Simulation summary

compound  space group  case  theory  calculated lowest direct bandgap [eV]  experiment
Ga4AlP3As2  Cm  -  HSE06@PBE  2.310  -
aluminum tantalate (AlTaO₄)  P-4m2  -  PBEsol  3.012  -
antifluorite potassium telluride  -  -  GW (G0W0 from PBE)  3.736  -
orthorhombic perovskite potassium niobate  -  +2% axial strain along [100] at fixed cross-section  GW (G0W0 from LDA)  4.463  -
Y2InGaO6  P-6m2  at 2 GPa  HSEsol  4.221  -
lead bromide (PbBr₂)  Pnma  -2% [100] uniaxial strain  LDA  2.313  -
15R-silicon carbide  -  -  r²SCAN  3.704  SiC (3C, F-43m): smallest direct gap 6.0 eV (298 K)
indium gallium telluride (InGaTe₂)  P3m1  -  HSE03  0.573  -
SnSi₅C₆  C2  ε_biax = +1.6% in the (100) plane  r²SCAN  1.815  -
bismuth telluride (Bi₂Te₃)  -  two-dimensional (2D) nanosheet, isotropic in-plane strain of +1%  PBE0@PBE  2.407  -
BiSbSTe₂  Pm  ε_biax = +2.25% in the (001) plane  B3LYP  1.049  -
Al₄SbAs₃  P-43m  +3% [001] uniaxial strain  SCAN  0.957  -